First-principles data

Formula & Case & Functional & Average effective coordination number of Zn & Mean interatomic distance from Zn to its bonded neighbors [Å] & Average effective coordination number of Cd & Mean interatomic distance from Cd to its bonded neighbors [Å] & Average effective coordination number of O & Mean interatomic distance from O to its bonded neighbors [Å] \\
\hline
w-ZnO:Cd with Cd at 8.33% of cation sites & (0001) film, +2% epitaxial strain, one Zn44Cd4O48 SQS supercell & r2SCAN+rVV10 & 4.0 & 1.983 & 4.0 & 2.181 & 3.9 & 1.992 \\